Calculated properties

When a zero-bias junction of w-Al$_{0.67}$Sc$_{0.33}$N(0001) with Ti-terminated TiN(111) on both sides (8 cation planes thick, ordered alloy with zigzag chains of the rarer cation, rock-salt TiN strained to fit the film, abrupt single-domain model, with 2/3 N added for each outermost cation at its top interface, polarized toward the top interface, planes counted from the interface that the polarization points away from) is calculated with r²SCAN+rVV10 (remark: not checked against measurements; the electrode is strained by up to 5.6%), the mean cation Bader charge in cation plane 1 is 2.14 e, the mean cation Bader charge in cation plane 2 is 2.23 e, the mean cation Bader charge in cation plane 3 is 2.23 e, the mean cation Bader charge in cation plane 4 is 2.23 e, the mean cation Bader charge in cation plane 5 is 2.22 e and the mean cation Bader charge in cation plane 6 is 2.23 e.
When the reaction N-H* + HfCp(NMe2)3 → N-Hf(C5H5)(NMe2)2* + HNMe2 (HfCp(NMe2)3 = (cyclopentadienyl)tris(dimethylamido)hafnium) at a full inhibitor layer of trichloro(propyl)silane (bound by Si(nPr)Cl3 + H* → SiC3H7Cl2* + HCl; 2.6 per nm²), less one molecule per cell, on amorphous Si3N4 with 4.3 NH2 and 4.3 NH per nm² (1.16 nm² cell, gas at 10 Pa) is calculated with transition-state theory on ωB97M-V//r²SCAN+rVV10 (remark: not checked against measurements; its edge-sharing tetrahedra may be unusually reactive; one patch of a glass that a learned potential made; the slab has a lower form; with estimated vibrations), the log10 of the net rate per site in s⁻¹, ignoring competing reactions (150 °C) is -15.7, the log10 of the net rate per site in s⁻¹, ignoring competing reactions (250 °C) is -14.0 and the log10 of the net rate per site in s⁻¹, ignoring competing reactions (350 °C) is -12.9.